First-principles data

formula; space group; system; method; remark; result
ordered PbGe0.5Si2.5; P3m1, No. 156; -; HSE06; -; density of electronic states g(E) within roughly 0.2 eV on either side of the Fermi level 0.088 states/eV per atom
Si2S3O; C2, No. 5; +2% biaxial strain in the (010) plane; PBEsol; without LO-TO splitting; highest Γ-point phonon frequency 919 1/cm